Computed values

When P on N's site in wurtzite InN [P63mc] (neutral) is calculated with r²SCAN, the separation between the phosphorus atom and each of its 3 nearest indium atoms is 2.43 angstrom, the force constant k of the P–In stretch (3 nearest In atoms) is 8.7 eV/Å², the separation between phosphorus and its 4th closest neighboring indium atom is 2.45 angstrom and the bond-stretching force constant k between P and its 4th closest In atom is 8.0 eV/Å².